Calculated properties

Task: estimate the GGA-PBEsol result for cubic Cs2CaCdBr6 (Fm-3m, cubic).
Answer: theoretical band gap 2.84 eV

Q: What does GGA-PBEsol give for hexagonal IrCu3 (P63/mmc, hexagonal)?
A: The volume is 12.1 Å³/atom.